First-principles data

Task: estimate the PBEsol+SOC result for Ce2BiO2 in I4/mmm.
Answer: density of electronic states g(E) within roughly 0.2 eV on either side of the Fermi level 2.448 states/eV per atom, largest atomic spin magnetic moment 0.497 Bohr magnetons and largest magnitude of the atomic orbital moment μL 0.576 Bohr magnetons

Task: estimate the HSE06 hybrid DFT result for Na4H2ClBr in P2/m (under an applied pressure of 6 GPa).
Answer: computed lowest direct band-gap energy E_dir 5.213 eV

Task: estimate the PBEsol+D3(BJ) result for Li5PTe in P4/mmm.
Answer: electron effective mass m* 0.42 m_e

Task: estimate the DFT (PBEsol) result for Mg3CdS4 (magnesium cadmium sulfide) in P-43m.
Answer: lowest zone-center optical phonon frequency (negative if imaginary) 78.53 cm^-1, Tr(κL)/3 at 300 K 10.34 W/mK and Tr(κL)/3 at 300 K with zero isotopic mass variance 10.63 W/mK

Task: estimate the HSE06 hybrid DFT result for Ag2Ca2SeTeF2 in P4mm (lattice fixed to that of Sr2Ag2SeTeF2).
Answer: lowest zone-center optical phonon frequency (negative if imaginary) 35.67 cm^-1

Task: estimate the HSE06+D3(BJ) result for Sr2SnI6 (strontium tin iodide) in C2/m (under biaxial strain of +1.5% in the (001) plane) (remark: without LO-TO splitting).
Answer: highest-frequency Γ mode without LO–TO splitting 148 cm^-1

Task: estimate the PET-OMat-S (machine-learned potential) result for the Sr-Rh compound Sr2Rh in Fm-3m (remark: without LO-TO splitting).
Answer: highest-frequency Γ mode without LO–TO splitting 124 cm^-1

Task: estimate the HSEsol result for the Ti-Ni-Au compound Ti2NiAu in P4mm (+2.4% (100) biaxial strain, out-of-plane dimension fixed).
Answer: density of electronic states g(E) within roughly 0.2 eV on either side of the Fermi level 0.492 states/eV per atom, mean Fermi speed 4.213 10⁵ m/s, strain energy 18.80 meV atom⁻¹ and mean in-plane normal stress in the tension-positive convention 8.088 GPa

Task: estimate the r2SCAN meta-GGA result for the Ta-Co-Al compound TaCo2Al in P4/mmm.
Answer: lowest zone-center optical phonon frequency (negative if imaginary) 144.8 cm^-1

Q: What does PET-MAD-S 1.6 (machine-learned potential) give for ZnCN2 in R-3m (-2.4% biaxial strain in the (11-20) plane, other dimensions held)?
A: The strain energy is 13.86 meV atom⁻¹ and the mean in-plane normal stress in the tension-positive convention is -9.374 GPa.

Task: estimate the DFT-LDA result for Sn2Zn2SbP3 in C2.
Answer: E_form -0.12 eV atom⁻¹

Q: What does r2SCAN meta-GGA give for Ni4Mg2AsP3 in Amm2 (remark: without LO-TO splitting)?
A: The highest-frequency Γ mode without LO–TO splitting is 481 cm^-1.

Task: estimate the DFT (PBEsol) result for Sc2CaSnO6 (scandium calcium tin oxide) in R3.
Answer: mh* (harmonic average over directions) 2.617 m_e, VRH shear modulus G 70.66 GPa, Hill-averaged Young's modulus 184.5 GPa, C11 278.2 GPa and C12 135.6 GPa

Task: estimate the DFT (PBEsol) result for ZnMg3Na2K2P4 in Fmm2 (remark: doubtful).
Answer: mean clamped-ion dielectric constant 7.181 and static refractive index n(0) averaged over directions 2.680

Q: What does MACE-MPA-0 (machine-learned potential) give for Pt6InGe (platinum indium germanide) in I-42m?
A: The atomic volume is 16.1 Å³/atom.

Q: What does optPBE-vdW give for MgZnO2 in Pmn21 (+0.8% biaxial strain in the (001) plane)?
A: The strain energy is 0.755 meV atom⁻¹ and the mean in-plane normal stress in the tension-positive convention is 1.079 GPa.